Computed values

According to r2SCAN+U, CaCu3O4 (Pm-3n) (remark: with a line 98% as strong at 510 cm⁻¹) has a strongest IR peak position of 403 cm⁻¹.